Calculations on an O atom (bonded to 2 In and 1 Ga at 1.84 to 2.14 Å) in underdense amorphous InGaZnO4 of density 5.24 g/cm³ (defect-free quenched configuration #1) with r²SCAN with semicore states (remark: such values missed their lab check; a learned potential made the glass; the sign means little, as η is near 1) yield a ¹⁷O QCC (C_Q) of 4.52 MHz.